Simulation summary

Crystal	Symmetry	Theory	Partial atomic volume of the most easily extracted lithium atom [Å³]	Change in net cell magnetisation due to a single neutral Li vacancy [μ_B]
B4 Li6 O12 Zn3	No. 2	DFT (r2SCAN)	-0.1	0.90